GFN1-xTB (tight binding) predicts that B5NP2As2 (No. 160) has a volume of 11 Å³/atom.